Q: What does HISS give for Cl substituting for C (site 3 of 3) in Hf4Ti4C5 (R3m) (1 in 10)?
A: The DOS within ~0.4 eV of EF is 0.300 states/eV per atom.

Q: What does r2SCAN give for a neutral Pd-on-Pt antisite defect in Mg2PtPd (Cmmm, No. 65) (32-atom simulation cell)?
A: The DOS within ~0.4 eV of EF is 0.237 states/eV per atom.

Q: What does HSE06 give for a neutral Ta vacancy (next to 2 Al and 12 Ta) in Ta8Al (I4/mmm) (27-atom cell)?
A: The DOS within ~0.4 eV of EF is 0.810 states/eV per atom.

Task: estimate the PBEsol result for ScRhGaAl4 (P4/mmm, No. 123).
Answer: DOS within ~0.4 eV of EF 0.291 states/eV per atom

Q: What does HSE06 give for a Zr atom occupying a Ta lattice site in TaVW4Mo2 (P-4m2, No. 115) (1/4 substitution)?
A: The DOS within ~0.4 eV of EF is 0.380 states/eV per atom.

Task: estimate the HSE06 result for a Sr atom occupying a Ca lattice site in CaAu2Al (R-3m, No. 166) (1/8 substitution).
Answer: DOS within ~0.4 eV of EF 0.373 states/eV per atom

Q: What does r2SCAN give for a neutral Cu-on-In antisite defect in CuInSn (P4/nmm, No. 129) (24-atom simulation cell)?
A: The DOS within ~0.4 eV of EF is 0.362 states/eV per atom.

Q: What does HSE06 give for a neutral Ge vacancy in Sn4GeSi3 (P1) (32-atom cell)?
A: The DOS within ~0.4 eV of EF is 0.160 states/eV per atom.

Q: What does rVV10 give for Ta2NbWSe8 (Pmm2, No. 25)?
A: The DOS within ~0.4 eV of EF is 0.613 states/eV per atom.

Task: estimate the MS-PBEl result for an Ir atom occupying a Co lattice site in MgCoGe (P4/nmm, No. 129) (1/8 substitution).
Answer: DOS within ~0.4 eV of EF 0.451 states/eV per atom

Task: estimate the HSE06 result for MgZr2Mo (P4/mmm).
Answer: DOS within ~0.4 eV of EF 0.728 states/eV per atom

Task: estimate the LDA result for a neutral Ni interstitial in K2PdNiH6 (P-3m1) (30-atom cell).
Answer: DOS within ~0.4 eV of EF 0.130 states/eV per atom

Task: estimate the LDA result for a B atom occupying a C lattice site (site 1 of 4) in disilicon carbide (Cm, No. 8) (1/12 substitution).
Answer: DOS within ~0.4 eV of EF 0.108 states/eV per atom

Q: What does PBEsol give for a Ru atom occupying a Fe lattice site in FeNi5P (P4/mmm, No. 123) (1/4 substitution)?
A: The DOS within ~0.4 eV of EF is 0.799 states/eV per atom, the spin polarization near the Fermi level is -25.72 %, the total magnetic moment per cell is 16.1 Bohr magnetons and the maximum local spin moment is 3.077 Bohr magnetons.

Q: What does LDA give for an In atom occupying a Ge lattice site in Mn2CoGe (P4/mmm, No. 123) (1/8 substitution)?
A: The DOS within ~0.4 eV of EF is 1.139 states/eV per atom, the spin polarization near the Fermi level is 1.73 %, the total magnetic moment per cell is 38.86 Bohr magnetons and the maximum local spin moment is 2.097 Bohr magnetons.

Task: estimate the r2SCAN result for a neutral Ta monovacancy in Zr2Ta3Ir (P6_3/mmc, No. 194) (36-atom simulation cell).
Answer: DOS within ~0.4 eV of EF 0.747 states/eV per atom

Task: estimate the HSE06 result for Nb substituting for Si in Ni3Si (Pm-3m) (1 in 8).
Answer: DOS within ~0.4 eV of EF 0.250 states/eV per atom

Q: What does PBEsol give for Co5Pd4Ni3 (Cm, No. 8)?
A: The DOS within ~0.4 eV of EF is 1.141 states/eV per atom, the spin polarization near the Fermi level is -67.64 % and the maximum local spin moment is 1.877 Bohr magnetons.

Q: What does LDA give for VMo3B4 (Pm, No. 6)?
A: The DOS within ~0.4 eV of EF is 0.520 states/eV per atom.

Task: estimate the r2SCAN result for a neutral Se monovacancy in NpOSe (P4/nmm, No. 129) (24-atom simulation cell) (remark: doubtful).
Answer: DOS within ~0.4 eV of EF 0.514 states/eV per atom and spin polarization near the Fermi level 99.60 %

Task: estimate the HSE06 result for Sr2CdAl7 (P-4m2).
Answer: DOS within ~0.4 eV of EF 0.213 states/eV per atom

Q: What does r²SCAN-L give for Ti3TaAl4 (P4/mmm, No. 123)?
A: The DOS within ~0.4 eV of EF is 0.759 states/eV per atom.

Task: estimate the HSE06 result for a neutral Nb monovacancy in NbZn2Ga (P4/mmm, No. 123) (32-atom simulation cell).
Answer: DOS within ~0.4 eV of EF 0.157 states/eV per atom

Task: estimate the r2SCAN result for a Co atom occupying a Cr lattice site in chromium nitride (I4/mmm, No. 139) (1/16 substitution).
Answer: DOS within ~0.4 eV of EF 0.186 states/eV per atom, spin polarization near the Fermi level 12.43 %, total magnetic moment per cell 2.9 Bohr magnetons and maximum local spin moment 2.443 Bohr magnetons